Simulation summary

DySnGe (Cmcm)
functional: r2SCAN
vib. free energy (50 K): 21 meV/atom
vib. free energy (100 K): 15 meV/atom
vib. free energy (200 K): -11 meV/atom
vib. free energy (298 K): -48 meV/atom
vib. free energy (600 K): -207 meV/atom
vib. free energy (1000 K): -477 meV/atom

YCu2O4 (C2/c)
functional: r2SCAN
vib. free energy (50 K): 65 meV/atom
vib. free energy (100 K): 64 meV/atom
vib. free energy (200 K): 56 meV/atom
vib. free energy (298 K): 41 meV/atom
vib. free energy (600 K): -43 meV/atom
vib. free energy (1000 K): -209 meV/atom

AuCr3O8 (C2/m)
functional: r2SCAN+U
vib. free energy (50 K): 74 meV/atom
vib. free energy (100 K): 72 meV/atom
vib. free energy (200 K): 60 meV/atom
vib. free energy (298 K): 42 meV/atom
vib. free energy (600 K): -49 meV/atom
vib. free energy (1000 K): -223 meV/atom

GdPd2Si2 (I4/mmm)
functional: r2SCAN
vib. free energy (50 K): 34 meV/atom
vib. free energy (100 K): 31 meV/atom
vib. free energy (200 K): 12 meV/atom
vib. free energy (298 K): -16 meV/atom
vib. free energy (600 K): -146 meV/atom
vib. free energy (1000 K): -378 meV/atom